DFT results

AlCoNbNi (space group P4/nmm) by PBEsol+SOC (remark: doubtful) -> largest local spin magnetic moment μ_spin 0.904 μ_B